First-principles data

- sapphire (Al2O3), Pt incorporated on the Al sublattice, total spin moment of 1 μB in the +2 charge state and 0 μB in the +1 charge state: r²SCAN (remark: one charge would lose its carrier to a band; such energies were too low in their lab check) Eem for electron capture at q = +2 (vertical, if radiative) 6.69 eV, vertical optical ionization energy, hole to the valence band, initial charge state +2 0.46 eV
- 4H-SiC (P63mc), S on C's site next to interstitial N, on the hexagonal site of C, net spin 1 μB at charge 0 and 0 μB at charge -1, in a metastable form at charge 0: HSE06 (remark: one charge is never the lowest (negative U); such energies were too low in their lab check) Eem for electron capture at q = 0 (vertical, if radiative) 0.96 eV, vertical excitation energy from the defect level to the CBM, initial charge state -1 2.18 eV, vertical transition energy for radiative hole capture, initial charge state -1 0.96 eV, vertical optical ionization energy, hole to the valence band, initial charge state 0 2.19 eV
- Si, Ga-Fe pair (Ga_Si–Fe_i), total spin moment of 4 μB in the +1 charge state and 3 μB in the 0 charge state: HISS (remark: such values missed their lab check) Eem for electron capture at q = +1 (vertical, if radiative) 0.98 eV, vertical excitation energy from the defect level to the CBM, initial charge state 0 1.16 eV, vertical transition energy for radiative hole capture, initial charge state 0 0.26 eV, vertical optical ionization energy, hole to the valence band, initial charge state +1 0.44 eV